{"formula": "(101) face of alpha-cristobalite SiO2 carrying 4.9 hydroxyls per square nanometre as single silanols", "case": "surface O atom (bonded to H and Si, and to Zr of the adsorbate; donating an H bond to O; 0.1 Å above the adsorbate-free surface's top heavy atom) beside the adsorbed product of the step O-Zr(NMe2)3* + O3 → O-Zr(NMe2)2(NMeCH2-OOOH)* (earlier: Zr(NMe2)4 binds at O-H and loses NMe2 as HNMe2), adsorbate coverage of 0.61 per nm²", "xc": "r2SCAN ΔSCF on r2SCAN+rVV10 geometries", "remark": "its lab check passed, but had no case like this; the product may have lower forms", "O 1s binding energy (referenced to the vacuum level of the adsorbate-free surface, calibrated to one measured line) [eV]": 538.50, "binding energy offset of the oxygen 1s photoemission peak from the substrate's own peak [eV]": 0.53, "O 1s XPS shift due to initial-state effects, measured from the substrate's own peak [eV]": 0.59, "O 1s final-state shift vs. the substrate line [eV]": -0.06}
{"formula": "baddeleyite-type hafnium oxide", "case": "interstitial Fe atom (Fe(i)), M_tot = 2 μ_B at q = 0, M_tot = 1 μ_B at q = -1", "xc": "HSE06", "ΔQ (0/-1) [amu^½ Å]": 3.74, "maximum displacement of any atom between the q = 0 and q = -1 geometries [Å]": 0.30}